Simulation summary

Pt2S3Te [P3m1], (0001) plane strained biaxially by +3%, remaining dimensions unchanged by LDA+SOC -> mean density of states in a window of roughly ±0.2 eV centred on EF 0.209 states/eV per atom